DFT results

HSE06 run on orthorhombic silver nickel iron fluoride (Ag2NiFeF7) (Imma, orthorhombic) finished: electronic permittivity = 2.70, refractive index = 1.64, birefringence = 0.029, reflectance below the gap = 0.059, electronic polarisability = 12.5 Å³ per formula unit
r²SCAN+U and HSE06 run on tetragonal barium praseodymium iron sulfide (BaPr2FeS5) (I4/mcm, tetragonal) (remark: has imaginary modes) finished: electronic permittivity = 7.89, refractive index = 2.81, birefringence = 0.760, reflectance below the gap = 0.226, electronic polarisability = 36.2 Å³ per formula unit, highest polar longitudinal frequency = 402 cm-1
r²SCAN and r²SCAN+rVV10 run on monoclinic AsP3 (Cm, monoclinic) finished: electronic permittivity = 9.29, ionic permittivity = 0.03, refractive index = 3.05, birefringence = 0.931, reflectance below the gap = 0.256, electronic polarisability = 15.9 Å³ per formula unit
PBEsol+U run on alpha-diiron trioxide finished: electronic permittivity = 8.91, ionic permittivity = 17.6, refractive index = 2.99, birefringence = 0.215, reflectance below the gap = 0.248, electronic polarisability = 8.71 Å³ per formula unit; vs experimental value: electronic permittivity 7 (α, in the basal plane, 298 K, infrared-active phonon modes), refractive index 3.15 (hematite), size of the birefringence 0.28 (hematite, at 589 nm, uniaxial negative)
HSE06 run on tetragonal magnesium gold oxide (MgAu2O4) (I41/a, tetragonal) finished: electronic permittivity = 6.12, refractive index = 2.47, birefringence = 0.308, reflectance below the gap = 0.180, electronic polarisability = 12.5 Å³ per formula unit
HSE06 run on monoclinic CoBr2·2H2O (C2/m, monoclinic) finished: electronic permittivity = 3.13, refractive index = 1.77, birefringence = 0.139, reflectance below the gap = 0.077, electronic polarisability = 12.1 Å³ per formula unit
r²SCAN and r²SCAN+rVV10 run on hexagonal Ba4OBr6 (P63mc, hexagonal) finished: electronic permittivity = 3.31, ionic permittivity = 4.52, refractive index = 1.82, birefringence = 0.006, reflectance below the gap = 0.085, electronic polarisability = 37.7 Å³ per formula unit
r2SCAN run on tetragonal InPS4 (I-4, tetragonal) finished: electronic permittivity = 5.11, ionic permittivity = 3.37, refractive index = 2.26, birefringence = 0.057, reflectance below the gap = 0.150, electronic polarisability = 20.7 Å³ per formula unit; vs experimental value: refractive index 2.4518 (at 577 nm, along c)